Simulation summary

Calculations on free carriers (electrons) in HgCdOSe (Pca2$_{1}$, #29) with HSE06 + SOC yield a S at carrier concentration 1e+18 cm⁻³ and T = 300 K of -127 μV/K and a S at carrier concentration 1e+19 cm⁻³ and T = 300 K of -47 μV/K.
With HSE06 + SOC, we obtain for free carriers (electrons) in Ag$_{2}$MgGeSe$_{4}$ (I$\bar{4}$, #82) a S at carrier concentration 1e+18 cm⁻³ and T = 300 K of -258 μV/K, a S at carrier concentration 1e+19 cm⁻³ and T = 300 K of -97 μV/K and a S at carrier concentration 1e+20 cm⁻³ and T = 300 K of -27 μV/K.
With r²SCAN + SOC, we obtain for free carriers (electrons) in cubic CsPbCl$_{3}$ a S at carrier concentration 1e+18 cm⁻³ and T = 300 K of -283 μV/K, a S at carrier concentration 1e+19 cm⁻³ and T = 300 K of -116 μV/K and a S at carrier concentration 1e+20 cm⁻³ and T = 300 K of -36 μV/K.
Calculations on free carriers (electrons) in K$_{2}$MgB$_{4}$N$_{4}$H$_{20}$ (I4$_{1}$/a, #88) with HSE06 + SOC yield a S at carrier concentration 1e+18 cm⁻³ and T = 300 K of -500 μV/K, a S at carrier concentration 1e+19 cm⁻³ and T = 300 K of -304 μV/K, a S at carrier concentration 1e+20 cm⁻³ and T = 300 K of -128 μV/K and a S at carrier concentration 1e+21 cm⁻³ and T = 300 K of -27 μV/K.